DFT results

r2SCAN+rVV10 gives the band of the antisymmetric C-H stretch of CH3 bonded to O (4 modes per cell) at the reacting site after the step O-Hf(OMe)3* + H2O → O-Hf(OH)(OMe)2* + MeOH (earlier: Hf(OMe)4 monomer binds at O-H and loses OMe as MeOH) on α-cristobalite SiO2(101) with a single-silanol density of 4.9 nm⁻² (computational cell 1.6 nm² in area) (remark: not checked against measurements; the product may have lower forms) an infrared intensity per cell for polarization perpendicular to the surface of 28 km/mol.